Relaxed structures from a DFT study of Ti on Ge's site at the 90° Shockley partial in Ge (Fd-3m)

They can include metastable forms and reference structures, such as a clean host or a free molecule. Learned potentials proposed many of the starting structures, and made any amorphous part.

The defect in the dipole's cell (Ge575Ti, charge -1, net moment 1 μB), relaxed in r2SCAN:
576
Lattice="19.6666 -19.7399 -0.006 21.9507 19.7399 -0.0039 0 0 16.0607" pbc="T T T"
Ge 17.191 -13.551 0.037
Ge 24.106 -13.556 0.04
Ge 19.501 -12.731 0.032
Ge 26.372 -12.686 0.033
Ge 12.459 -10.275 0.026
Ge 19.468 -10.269 -0.007
Ge 7.797 -6.939 0.048
Ge 10.13 -6.035 0.045
Ge 32.095 3.534 0.041
Ge 32.083 6.055 0.028
Ge 34.414 6.961 0.035
Ge 27.416 9.457 -0.002
Ge 22.745 10.284 -0.004
Ge 29.753 10.298 0.024
Ge 15.83 12.705 0.029
Ge 22.707 12.747 0.032
Ge 18.1 13.568 0.029
Ge 25.019 13.57 0.043
Ge 21.933 -16.853 0.09
Ge 17.295 -16.013 0.07
Ge 10.117 -3.513 0.069
Ge 33.225 -3.058 0.061
Ge 5.271 -2.867 0.107
Ge 39.647 -0.409 0.142
Ge 36.943 2.886 0.075
Ge 9.039 3.029 0.117
Ge 4.537 3.73 0.097
Ge 17.999 16.02 0.077
Ge 24.914 16.031 0.083
Ge 20.269 16.865 0.081
Ge 2.577 0.424 0.183
Ge 37.308 0.427 0.178
Ge 4.933 -0.407 0.258
Ge 32.879 -0.667 0.353
Ge 9.482 0.651 0.548
Ge 30.628 -0.551 1.359
Ge 11.859 0.668 1.496
Ge 16.456 -0.412 1.774
Ge 18.82 0.415 1.843
Ge 29.774 -10.223 1.947
Ge 27.542 -6.157 1.935
Ge 20.795 -3.694 1.918
Ge 27.616 -3.712 1.911
Ge 13.733 -3.624 1.901
Ge 16.137 -2.86 1.9
Ge 23.133 -2.852 1.922
Ge 29.912 -2.905 1.918
Ge 23.498 -0.406 1.885
Ge 25.918 0.375 1.919
Ge 26.13 2.845 1.933
Ge 19.11 2.868 1.9
Ge 12.307 3.048 1.868
Ge 21.446 3.706 1.917
Ge 14.62 3.756 1.885
Ge 14.678 6.196 1.927
Ge 16.979 7.001 1.949
Ge 10.12 7.102 1.943
Ge 20.664 -13.559 2.047
Ge 16.003 -12.734 2.038
Ge 22.957 -12.727 2.041
Ge 15.978 -10.262 2.005
Ge 22.922 -10.27 1.999
Ge 11.292 -9.413 2.034
Ge 18.306 -9.447 1.996
Ge 25.213 -9.423 1.99
Ge 32.074 -7.07 1.953
Ge 18.343 -6.981 1.957
Ge 25.241 -6.975 1.956
Ge 11.305 -6.904 2.039
Ge 20.673 -6.156 1.953
Ge 34.351 -6.235 2.038
Ge 13.665 -6.108 1.958
Ge 28.532 3.62 1.954
Ge 28.562 6.112 1.964
Ge 21.55 6.169 1.951
Ge 30.914 6.935 2.026
Ge 23.882 6.992 1.963
Ge 16.997 9.447 1.987
Ge 30.923 9.441 2.028
Ge 23.909 9.46 1.998
Ge 12.427 10.252 1.953
Ge 19.289 10.288 1.996
Ge 26.238 10.281 2.009
Ge 19.246 12.744 2.035
Ge 26.21 12.755 2.044
Ge 21.54 13.573 2.045
Ge 18.476 -16.845 2.091
Ge 20.768 -16.016 2.089
Ge 13.682 -13.573 2.05
Ge 6.585 -6.142 2.062
Ge 34.284 -3.807 2.103
Ge 6.503 -3.668 2.101
Ge 36.515 -2.885 2.084
Ge 8.823 -2.766 2.116
Ge 33.4 2.783 2.066
Ge 5.686 2.896 2.115
Ge 35.707 3.692 2.067
Ge 7.909 3.825 2.112
Ge 7.85 6.256 2.052
Ge 21.431 16.031 2.086
Ge 23.722 16.86 2.097
Ge 1.462 -0.416 2.185
Ge 36.222 -0.423 2.199
Ge 40.729 0.429 2.165
Ge 33.878 0.339 2.325
Ge 6.044 0.444 2.291
Ge 8.425 -0.324 2.484
Ge 12.932 -0.309 3.578
Ti 29.816 0.245 3.597
Ge 15.333 0.427 3.754
Ge 28.621 -7.024 3.947
Ge 30.924 -6.288 3.947
Ge 30.922 -3.878 3.938
Ge 17.291 -3.692 3.914
Ge 24.237 -3.696 3.933
Ge 19.652 -2.87 3.917
Ge 26.55 -2.862 3.926
Ge 12.561 -2.758 3.9
Ge 27.187 -0.476 3.912
Ge 19.946 -0.417 3.853
Ge 22.305 0.422 3.861
Ge 15.674 2.873 3.883
Ge 22.585 2.878 3.918
Ge 17.994 3.698 3.909
Ge 24.95 3.695 3.923
Ge 11.258 3.933 3.901
Ge 18.095 6.157 3.949
Ge 11.262 6.335 3.938
Ge 13.576 7.04 3.938
Ge 19.494 -12.737 4.048
Ge 26.37 -12.69 4.048
Ge 12.469 -10.257 4.041
Ge 19.463 -10.275 4.009
Ge 26.337 -10.257 4.002
Ge 14.805 -9.432 4.009
Ge 21.773 -9.448 4.002
Ge 28.626 -9.442 3.956
Ge 14.833 -6.951 3.97
Ge 21.808 -6.988 3.966
Ge 17.185 -6.156 3.959
Ge 24.119 -6.152 3.962
Ge 29.746 2.782 3.969
Ge 32.129 3.603 4.044
Ge 32.113 6.099 4.036
Ge 25.04 6.164 3.964
Ge 20.406 6.995 3.961
Ge 27.393 6.969 3.972
Ge 34.431 6.989 4.048
Ge 13.575 9.459 3.957
Ge 20.434 9.456 3.998
Ge 27.418 9.455 4.01
Ge 15.865 10.272 3.998
Ge 22.746 10.283 4.008
Ge 29.756 10.293 4.04
Ge 15.825 12.707 4.043
Ge 22.708 12.746 4.046
Ge 18.094 13.574 4.047
Ge 21.933 -16.855 4.105
Ge 17.278 -16.02 4.09
Ge 17.182 -13.558 4.053
Ge 24.103 -13.56 4.055
Ge 7.799 -6.942 4.064
Ge 10.132 -6.037 4.061
Ge 10.12 -3.514 4.084
Ge 5.271 -2.867 4.122
Ge 33.114 -2.913 4.07
Ge 36.921 2.879 4.094
Ge 9.039 3.029 4.132
Ge 4.536 3.728 4.112
Ge 25.019 13.569 4.056
Ge 17.991 16.027 4.091
Ge 24.914 16.031 4.097
Ge 20.262 16.868 4.1
Ge 32.409 -0.527 4.157
Ge 39.611 -0.411 4.182
Ge 2.576 0.423 4.201
Ge 37.252 0.416 4.227
Ge 4.933 -0.408 4.274
Ge 9.487 0.651 4.562
Ge 11.864 0.668 5.51
Ge 29.823 -0.737 5.794
Ge 16.455 -0.411 5.787
Ge 25.793 0.386 5.786
Ge 27.553 -3.804 5.939
Ge 20.78 -3.699 5.931
Ge 13.733 -3.624 5.916
Ge 16.137 -2.86 5.914
Ge 23.113 -2.859 5.927
Ge 23.421 -0.406 5.864
Ge 18.818 0.414 5.853
Ge 26.099 2.848 5.92
Ge 19.108 2.866 5.913
Ge 12.309 3.049 5.882
Ge 21.443 3.705 5.925
Ge 28.495 3.659 5.916
Ge 14.623 3.756 5.898
Ge 14.679 6.196 5.94
Ge 15.97 -10.271 6.021
Ge 22.908 -10.287 6.016
Ge 29.772 -10.225 5.96
Ge 18.299 -9.454 6.012
Ge 25.197 -9.452 6.008
Ge 32.073 -7.083 5.951
Ge 18.336 -6.988 5.972
Ge 25.209 -7.014 5.977
Ge 20.665 -6.162 5.968
Ge 27.507 -6.229 5.965
Ge 34.33 -6.204 6.028
Ge 13.665 -6.109 5.973
Ge 29.874 -3.134 6.003
Ge 28.548 6.136 5.986
Ge 21.549 6.169 5.964
Ge 30.913 6.927 6.04
Ge 16.98 7 5.961
Ge 23.88 6.994 5.973
Ge 10.12 7.101 5.958
Ge 16.997 9.446 5.998
Ge 30.923 9.435 6.049
Ge 23.909 9.46 6.011
Ge 12.428 10.241 5.962
Ge 19.289 10.288 6.009
Ge 26.238 10.282 6.021
Ge 19.245 12.744 6.047
Ge 18.472 -16.85 6.104
Ge 20.763 -16.022 6.104
Ge 13.663 -13.588 6.066
Ge 20.657 -13.567 6.062
Ge 15.989 -12.747 6.056
Ge 22.949 -12.74 6.057
Ge 11.291 -9.415 6.051
Ge 11.305 -6.906 6.057
Ge 6.586 -6.143 6.077
Ge 34.253 -3.76 6.06
Ge 6.505 -3.668 6.115
Ge 36.491 -2.873 6.091
Ge 8.825 -2.766 6.131
Ge 33.351 2.777 6.079
Ge 5.686 2.895 6.13
Ge 35.677 3.672 6.09
Ge 7.909 3.824 6.128
Ge 7.849 6.255 6.067
Ge 26.211 12.755 6.057
Ge 21.54 13.572 6.057
Ge 21.43 16.029 6.098
Ge 23.721 16.858 6.112
Ge 1.461 -0.418 6.202
Ge 36.009 -0.435 6.192
Ge 33.54 0.286 6.221
Ge 40.727 0.427 6.18
Ge 6.047 0.444 6.305
Ge 8.429 -0.324 6.498
Ge 12.934 -0.308 7.593
Ge 29.052 0.329 7.827
Ge 15.334 0.428 7.77
Ge 17.284 -3.697 7.929
Ge 24.198 -3.703 7.948
Ge 19.645 -2.873 7.933
Ge 26.508 -2.887 7.934
Ge 12.561 -2.757 7.915
Ge 19.933 -0.418 7.87
Ge 26.716 -0.427 7.879
Ge 22.287 0.425 7.875
Ge 29.604 2.769 7.937
Ge 15.674 2.874 7.898
Ge 22.575 2.88 7.931
Ge 17.994 3.696 7.923
Ge 24.939 3.698 7.927
Ge 11.26 3.933 7.915
Ge 19.457 -10.28 8.025
Ge 26.335 -10.266 8.02
Ge 21.767 -9.454 8.018
Ge 28.626 -9.461 7.978
Ge 14.792 -9.449 8.024
Ge 14.824 -6.963 7.986
Ge 21.795 -6.995 7.983
Ge 28.625 -7.048 7.972
Ge 30.946 -6.37 7.977
Ge 17.178 -6.164 7.975
Ge 24.101 -6.16 7.978
Ge 30.959 -3.981 7.999
Ge 18.095 6.155 7.962
Ge 25.036 6.169 7.976
Ge 11.263 6.334 7.953
Ge 13.578 7.037 7.952
Ge 20.406 6.994 7.974
Ge 27.384 6.986 7.991
Ge 13.576 9.457 7.971
Ge 20.434 9.455 8.01
Ge 27.412 9.467 8.028
Ge 15.862 10.281 8.002
Ge 22.745 10.283 8.022
Ge 15.817 12.722 8.034
Ge 21.932 -16.857 8.119
Ge 17.275 -16.026 8.102
Ge 17.178 -13.563 8.068
Ge 24.102 -13.563 8.071
Ge 19.49 -12.742 8.063
Ge 26.369 -12.697 8.065
Ge 12.452 -10.284 8.057
Ge 7.799 -6.94 8.08
Ge 10.131 -6.036 8.076
Ge 10.12 -3.513 8.099
Ge 33.152 -3.001 8.114
Ge 5.272 -2.868 8.135
Ge 36.915 2.876 8.102
Ge 9.041 3.028 8.147
Ge 32.068 3.51 8.07
Ge 4.536 3.725 8.127
Ge 32.066 6.039 8.062
Ge 34.4 6.949 8.066
Ge 29.754 10.296 8.056
Ge 22.708 12.745 8.058
Ge 18.09 13.576 8.055
Ge 25.02 13.569 8.069
Ge 17.983 16.03 8.095
Ge 24.916 16.03 8.109
Ge 20.255 16.868 8.106
Ge 39.562 -0.414 8.163
Ge 2.582 0.422 8.212
Ge 37.175 0.404 8.183
Ge 4.937 -0.408 8.288
Ge 32.634 -0.617 8.439
Ge 9.489 0.65 8.578
Ge 11.867 0.668 9.526
Ge 30.328 -0.675 9.583
Ge 16.453 -0.412 9.805
Ge 27.574 -3.76 9.942
Ge 13.731 -3.626 9.931
Ge 29.885 -3.054 9.945
Ge 16.135 -2.861 9.931
Ge 23.341 -0.406 9.914
Ge 18.815 0.414 9.874
Ge 25.669 0.432 9.898
Ge 19.105 2.867 9.929
Ge 12.31 3.05 9.899
Ge 21.44 3.707 9.943
Ge 28.463 3.656 9.949
Ge 14.624 3.756 9.916
Ge 15.968 -10.272 10.037
Ge 22.913 -10.281 10.03
Ge 29.777 -10.235 9.981
Ge 18.297 -9.455 10.027
Ge 25.204 -9.441 10.022
Ge 32.093 -7.114 9.989
Ge 18.33 -6.99 9.989
Ge 25.222 -6.997 9.988
Ge 20.658 -6.165 9.986
Ge 27.523 -6.197 9.971
Ge 13.663 -6.111 9.989
Ge 20.766 -3.703 9.951
Ge 23.094 -2.863 9.952
Ge 26.059 2.877 9.951
Ge 28.536 6.137 9.998
Ge 14.68 6.197 9.957
Ge 21.546 6.17 9.979
Ge 16.981 7 9.972
Ge 23.877 6.995 9.988
Ge 10.122 7.093 9.976
Ge 16.997 9.446 10.003
Ge 23.907 9.462 10.025
Ge 12.437 10.218 9.989
Ge 19.29 10.286 10.021
Ge 26.234 10.288 10.039
Ge 18.471 -16.849 10.114
Ge 20.764 -16.021 10.116
Ge 13.666 -13.586 10.081
Ge 20.659 -13.565 10.076
Ge 15.991 -12.746 10.07
Ge 22.952 -12.736 10.071
Ge 11.287 -9.419 10.066
Ge 11.303 -6.909 10.071
Ge 34.354 -6.241 10.055
Ge 6.585 -6.141 10.092
Ge 34.292 -3.808 10.102
Ge 6.505 -3.667 10.13
Ge 36.515 -2.884 10.115
Ge 8.825 -2.766 10.146
Ge 33.372 2.779 10.108
Ge 5.687 2.894 10.144
Ge 35.693 3.678 10.102
Ge 7.91 3.821 10.143
Ge 7.85 6.251 10.084
Ge 30.901 6.923 10.06
Ge 30.918 9.433 10.064
Ge 19.245 12.743 10.056
Ge 26.209 12.76 10.073
Ge 21.54 13.571 10.069
Ge 21.43 16.03 10.106
Ge 23.721 16.857 10.121
Ge 1.449 -0.419 10.198
Ge 40.708 0.423 10.164
Ge 36.131 -0.432 10.253
Ge 6.049 0.443 10.319
Ge 33.741 0.325 10.385
Ge 8.43 -0.324 10.513
Ge 12.935 -0.309 11.611
Ge 29.268 0.328 11.626
Ge 26.872 -0.414 11.828
Ge 15.337 0.427 11.791
Ge 17.28 -3.697 11.948
Ge 26.537 -2.863 11.941
Ge 12.561 -2.758 11.931
Ge 19.914 -0.417 11.904
Ge 22.256 0.431 11.927
Ge 29.645 2.779 11.935
Ge 15.676 2.874 11.916
Ge 17.996 3.698 11.942
Ge 11.26 3.93 11.933
Ge 19.463 -10.273 12.04
Ge 26.339 -10.259 12.034
Ge 14.793 -9.446 12.04
Ge 21.774 -9.446 12.033
Ge 28.629 -9.449 11.989
Ge 14.824 -6.962 12.002
Ge 21.805 -6.986 11.997
Ge 28.629 -7.031 11.98
Ge 30.945 -6.33 11.976
Ge 17.177 -6.163 11.992
Ge 24.116 -6.147 11.991
Ge 30.952 -3.93 11.963
Ge 24.219 -3.688 11.958
Ge 19.638 -2.873 11.955
Ge 22.563 2.885 11.956
Ge 24.922 3.713 11.965
Ge 18.094 6.159 11.979
Ge 25.027 6.178 11.999
Ge 11.264 6.331 11.972
Ge 13.579 7.033 11.975
Ge 20.407 6.993 11.993
Ge 27.378 6.987 12.008
Ge 13.581 9.45 12
Ge 20.433 9.455 12.027
Ge 27.41 9.468 12.043
Ge 15.872 10.259 12.02
Ge 22.745 10.28 12.039
Ge 21.933 -16.856 12.131
Ge 17.287 -16.017 12.116
Ge 17.185 -13.556 12.082
Ge 24.104 -13.56 12.085
Ge 19.496 -12.735 12.077
Ge 26.371 -12.692 12.079
Ge 12.454 -10.279 12.072
Ge 7.798 -6.94 12.095
Ge 10.13 -6.036 12.091
Ge 10.119 -3.514 12.115
Ge 33.175 -3.024 12.128
Ge 5.27 -2.868 12.149
Ge 36.932 2.882 12.12
Ge 32.091 3.529 12.087
Ge 4.536 3.727 12.14
Ge 32.075 6.053 12.078
Ge 34.408 6.956 12.081
Ge 29.752 10.296 12.071
Ge 15.84 12.69 12.055
Ge 22.706 12.744 12.073
Ge 18.103 13.567 12.073
Ge 25.018 13.57 12.086
Ge 18.006 16.021 12.114
Ge 24.913 16.031 12.124
Ge 20.274 16.865 12.123
Ge 39.627 -0.411 12.19
Ge 2.573 0.422 12.215
Ge 37.278 0.421 12.225
Ge 9.04 3.027 12.163
Ge 4.93 -0.408 12.296
Ge 32.719 -0.638 12.486
Ge 9.487 0.65 12.594
Ge 30.365 -0.648 13.519
Ge 11.863 0.666 13.542
Ge 16.453 -0.412 13.83
Ge 13.731 -3.625 13.949
Ge 29.918 -3.023 13.945
Ge 16.135 -2.86 13.95
Ge 23.42 -0.402 13.91
Ge 18.815 0.416 13.909
Ge 25.788 0.423 13.877
Ge 12.309 3.047 13.915
Ge 14.623 3.754 13.933
Ge 22.92 -10.273 14.045
Ge 29.776 -10.226 13.994
Ge 18.303 -9.45 14.042
Ge 25.211 -9.43 14.036
Ge 32.083 -7.078 14.001
Ge 18.338 -6.984 14.003
Ge 25.234 -6.984 14.002
Ge 20.668 -6.159 14
Ge 27.535 -6.178 13.983
Ge 13.663 -6.11 14.005
Ge 20.782 -3.696 13.964
Ge 27.602 -3.737 13.952
Ge 23.115 -2.854 13.963
Ge 19.106 2.869 13.952
Ge 26.087 2.876 13.959
Ge 21.442 3.706 13.973
Ge 28.484 3.652 13.956
Ge 28.546 6.134 14.003
Ge 14.681 6.193 13.977
Ge 21.547 6.17 14.001
Ge 16.981 7 13.994
Ge 23.879 6.992 14.017
Ge 10.121 7.1 13.99
Ge 16.999 9.446 14.03
Ge 23.907 9.46 14.047
Ge 12.43 10.245 14.003
Ge 19.291 10.285 14.04
Ge 18.482 -16.844 14.131
Ge 20.772 -16.016 14.131
Ge 13.675 -13.578 14.096
Ge 20.665 -13.559 14.091
Ge 15.999 -12.739 14.085
Ge 22.957 -12.729 14.086
Ge 15.974 -10.266 14.052
Ge 11.289 -9.416 14.081
Ge 11.304 -6.907 14.087
Ge 34.367 -6.266 14.062
Ge 6.583 -6.14 14.107
Ge 34.32 -3.845 14.105
Ge 6.502 -3.666 14.145
Ge 36.531 -2.89 14.124
Ge 33.391 2.789 14.127
Ge 35.708 3.688 14.118
Ge 7.85 6.255 14.098
Ge 30.906 6.928 14.075
Ge 30.92 9.437 14.078
Ge 26.235 10.284 14.058
Ge 19.25 12.74 14.078
Ge 26.208 12.757 14.09
Ge 21.543 13.571 14.088
Ge 21.434 16.028 14.128
Ge 23.725 16.858 14.141
Ge 8.822 -2.765 14.161
Ge 1.474 -0.416 14.221
Ge 40.749 0.432 14.191
Ge 5.684 2.896 14.16
Ge 7.907 3.824 14.158
Ge 36.197 -0.43 14.254
Ge 6.04 0.443 14.333
Ge 33.839 0.344 14.379
Ge 8.423 -0.324 14.527
Ge 12.929 -0.31 15.627
Ge 29.329 0.327 15.592
Ge 15.327 0.427 15.806
Ge 12.559 -2.758 15.946
Ge 19.964 -0.417 15.917
Ge 26.932 -0.408 15.861
Ge 22.336 0.42 15.944
Ge 29.654 2.781 15.948
Ge 15.673 2.872 15.932
Ge 11.258 3.932 15.946
Ge 26.342 -10.251 16.048
Ge 21.779 -9.441 16.047
Ge 28.632 -9.436 16.003
Ge 14.829 -6.958 16.016
Ge 21.813 -6.981 16.011
Ge 28.636 -7.016 15.995
Ge 30.942 -6.285 15.998
Ge 17.183 -6.159 16.006
Ge 24.123 -6.139 16.004
Ge 30.961 -3.871 15.998
Ge 17.291 -3.693 15.962
Ge 24.236 -3.68 15.972
Ge 19.654 -2.869 15.969
Ge 26.556 -2.853 15.953
Ge 22.591 2.877 15.974
Ge 17.992 3.699 15.96
Ge 24.959 3.685 15.994
Ge 18.094 6.159 15.998
Ge 25.043 6.159 16.018
Ge 11.262 6.334 15.985
Ge 13.576 7.041 15.987
Ge 20.405 6.996 16.011
Ge 27.393 6.969 16.026
Ge 13.576 9.461 16.01
Ge 20.433 9.457 16.045
Ge 15.868 10.271 16.044
Ge 14.798 -9.442 16.055
